* BiCsLiTl [R3m, No. 160], Sb dopant on a Bi site, 1 out of 8: PBEsol substitution energy E_sub -0.16 eV
* BiLa2Te [R-3m, No. 166], P dopant on a Te site, 1 out of 7: PET-OMat-S (machine-learned potential) substitution energy E_sub 0.07 eV
* CaFeO5Sb [C2/c, No. 15], Mn dopant on a Fe site, 1 out of 4: optB88-vdW (remark: doubtful: it includes the strain energy of another functional's geometry) substitution energy E_sub -0.61 eV
* Heusler AlCo2Ta, Hg dopant on an Al site, 1 out of 8: PET-OMat-S (machine-learned potential) substitution energy E_sub 2.29 eV
* Ti2MnIr2NiAl2 [P-4m2], Ru substituting for Ir (site 1 of 2), 1 in 8: r2SCAN substitution energy E_sub 0.75 eV
* MnAl [P4/mmm], Hg substituting for Al, 1 in 16: r2SCAN (remark: doubtful: it includes the strain energy of another functional's geometry) substitution energy E_sub 1.70 eV
* ordered Hf0.5Zr0.5SnSe4 [P3m1, No. 156], P dopant on a Se site (site 7 of 8), 1 out of 32: rVV10 substitution energy E_sub 1.72 eV
* Au2GaPdSc4 [R-3m, No. 166], Zn dopant on a Ga site, 1 out of 4: r²SCAN+SOC substitution energy E_sub 0.40 eV